Computed values

- intermetallic Ca3LaNi8 [#160]: DFT (r2SCAN) calculated band gap 0.00 eV